Task: estimate the HSE06 on r2SCAN geometries result for an In atom (bonded to 6 O at 2.14 to 2.32 Å) in non-crystalline In-Zn oxide of metal composition In:Zn = 1:1 (defect-free, quenched sample 1) (remark: such values missed their lab check, which had only other elements; a learned potential made the glass).
Answer: C_Q(¹¹⁵In) 25 MHz

Task: estimate the PBEsol on r2SCAN+rVV10 geometries result for a free-standing (100) film of 2 cation layers cut from polar orthorhombic (Pca21) ZrO2 (polar axis c, with 2 × (O replaced by 2 F) on each face per 26 Å² cell) (remark: not checked against measurements).
Answer: surface formation energy (mean of both faces, relative to the crystal and free HF and H2O at 0 K) -1.03 J/m², energy with respect to the bulk monoclinic (P21/c) phase and isolated HF and H2O molecules at 0 K -778.9 meV per cation, E(parent bulk) − E(monoclinic P21/c bulk) 52.3 meV per cation and magnitude of the vacuum-level step across the film 0.00 eV

Task: estimate the transition-state theory on optB88-vdW//r2SCAN+rVV10 result for the reaction Ru(tmm)(CO)3 → C7H5O3Ru* + H* (by C-H scission; Ru(tmm)(CO)3 = tricarbonyl(trimethylenemethane)ruthenium) at a full inhibitor layer of pivalic acid (bound by tBuCOOH → C5H9O2* + ½ H2; 3.8 per nm²), less one molecule per cell, on pristine Ru(0001) (1.57 nm² cell, gas at 10 Pa) (remark: not checked against measurements; from a constrained structure, not a true saddle; the inhibitors move aside, over an unknown barrier; the top may be a constrained point on the way into the layer; with estimated vibrations).
Answer: Arrhenius activation energy at 250 °C, relative to the adsorbed state 0.60 eV, log10[k(250 °C)/s⁻¹] for the adsorbed precursor state reacting 6.3, log10 of the reverse rate constant in s⁻¹ at 250 °C 6.5 and lg of the reactive collision probability at the surface at 250 °C -5.6

Q: What does r²SCAN give for a Zn atom (bonded to 4 O; 3.15 Å from the defect) at interstitial H (charge +1; as a hydroxyl; nearest metals Zn at 2.5 Å, Zn at 2.5 Å, Zn at 2.7 Å, Zn at 2.9 Å and Zn at 3.2 Å) in amorphous Ga-Zn oxide (Ga:Zn = 1:2) (remark: such values missed their lab check; a learned potential made the glass; includes a lasting rearrangement of the glass)?
A: The QCC C_Q for Zn-67 is -12.9 MHz and the EFG tensor asymmetry is 0.51.

Q: What does r²SCAN give for the point defect F_{i} in anatase TiO2?
A: The nearest-neighbour distance d_NN of F (neighbour: Ti), charge -1 is 2.05 Å.

Q: What does r2SCAN-D4//ωB97X-D3(BJ) give for the dissociative attachment process e + AlH(NH2)2 → H + Al(NH2)2⁻ in the gas phase (remark: not checked against measurements)?
A: The thermodynamic threshold (T = 0 K) is 2.67 eV.

Task: estimate the r²SCAN result for a defect of charge +2 consisting of holes self-trapped as a peroxide in an amorphous oxide of indium, gallium and zinc in the atomic ratio 2:1:1 (on atoms within a few Å of an O site at the top of the valence band, originally bonded to Ga at 1.88 Å, Zn at 1.88 Å, Zn at 1.91 Å) (remark: a learned potential made the glass; not checked against measurements, and a related check on crystals missed; a single hole may be bound too weakly; one site in one model; the holes would rather be in the valence band).
Answer: effective two-electron correlation energy (U_eff) 0.25 eV

Task: estimate the r2SCAN+rVV10//rev-vdW-DF2 result for breakdown of Ti(HCl)NCl2 already adsorbed on N/Ti-terminated TiN(100) into TiNCl2* and HCl* (remark: the same calculation in rev-vdW-DF2 missed its lab check; a bond is so stretched that an adsorbate may be little more than its pieces; freeing the products takes more than this barrier; a reactant or product has no intact minimum).
Answer: intrinsic activation energy of the surface step, from the adsorbed reactant 0.09 eV

Task: estimate the HSE06 on r2SCAN+rVV10 geometries result for wurtzite Al0.75Sc0.25N with Zr on 6.25% of the cation sites and compensating vacancies on 2.08% of the cation sites (stress-free, one quasi-random Al32Sc12Zr3N48 cell, lowest unconstrained path found for polarization reversal in 48 formula units) (remark: not checked against measurements).
Answer: polarisation switching barrier 50.1 meV per formula unit

Task: estimate the LAK ΔSCF on r2SCAN geometries result for a Ti atom (bonded to 2 O at 1.91 to 2.51 Å and 5 N at 2.11 to 2.40 Å; bonded to the added O; 0.3 Å outside the electrode's outer plane) at interstitial O (2.0 Å into the monoclinic HfO2(010) from the electrode's outer plane) in a stack of m-phase HfO2(010) film between TiN(001) contacts with 3.7 added oxygen atoms per square nanometer (remark: atoms' shifts narrowly missed their lab check; one small model of the interface; includes a wider rearrangement of the stack).
Answer: Ti 2p3/2 binding energy relative to the Fermi level, calibrated to one measured line 456.08 eV and Ti 2p core-level shift relative to the mean binding energy inside the defect-free electrode 1.24 eV

Task: estimate the unimolecular rate theory on r2SCAN-D4//PBE0-D3(BJ) result for gaseous CH3Cl (10 Pa in 100 Pa of N2) (remark: the same calculation in ωB97M-V missed its lab check on main-group rates).
Answer: log10 of the upper limit to the total single-step unimolecular decomposition rate in s⁻¹ at 100 °C -33.6, log10 of the upper limit to the total single-step unimolecular decomposition rate in s⁻¹ at 200 °C -23.9, log10 of the upper limit to the total single-step unimolecular decomposition rate in s⁻¹ at 300 °C -17.6 and log10 of the upper limit to the total single-step unimolecular decomposition rate in s⁻¹ at 400 °C -13.2

Q: What does r²SCAN give for an O atom (bonded to 1 In and 2 Ga; 3.10 Å from the defect) at an O vacancy holding two H (charge 0; as two H on metals; the missing O was bonded to 3 In and 1 Ga; nearest metals Ga at 1.8 Å, In at 2.3 Å, In at 2.7 Å, In at 2.7 Å and In at 3.4 Å) in amorphous 3:1:1 indium-gallium-zinc oxide (remark: not checked against measurements; a learned potential made the glass; with the core hole its sign may differ)?
A: The initial-state O 1s core-level shift (CLS) from the mean O binding energy in the defect-free film is 0.04 eV and the change in the atom's initial-state O 1s binding energy on introducing the defect is -0.16 eV.

Q: What does binary-encounter-Bethe (BEB) theory on Hartree-Fock orbitals with an ωB97M-V threshold give for gaseous CoCp(CO) (name: carbonyl(cyclopentadienyl)cobalt) (remark: not checked against measurements; Hartree-Fock's electronic state may differ from DFT's)?
A: The electron-impact total ionization cross section (TICS) at 8 eV is 0.0491 Å², the electron-impact total ionization cross section (TICS) at 10 eV is 0.467 Å², the electron-impact total ionization cross section (TICS) at 12 eV is 1.26 Å², the electron-impact total ionization cross section (TICS) at 15 eV is 2.36 Å², the electron-impact total ionization cross section (TICS) at 20 eV is 5.11 Å² and the electron-impact total ionization cross section (TICS) at 30 eV is 9.75 Å².

Q: What does CCSD(T)//PBE0-D3(BJ) give for the gas-phase reaction SnH3(NEtMe) → SnH3(NHMe) + C2H4 (remark: not checked against measurements)?
A: The molar enthalpy of reaction, Δ_rH_m, at 298 K is 75.6 kJ/mol.

Task: estimate the HSE06 result for the polar o-phase of HfO2 (Pca2_1) with Sn substituting 3.12% of the cations and 1.56% of the O sites left vacant without charge compensation (stress-free, one quasi-random Hf31SnO63 cell, single domain, axis 1 the long one and 3 along the polarization as counted from fluorite) (remark: not checked against measurements).
Answer: elastic constant C11 359 GPa, elastic constant C22 397 GPa, elastic constant C33 394 GPa, elastic constant C23 124 GPa, elastic constant C13 96 GPa and elastic constant C12 130 GPa

Q: What does ωB97M-V//ωB97X-D3(BJ) give for the gas-phase ion-pair formation e⁻ + PO2(OH) → PO2⁺ + OH⁻ + e⁻ (remark: not checked against measurements)?
A: The thermodynamic threshold (T = 0 K) is 13.64 eV.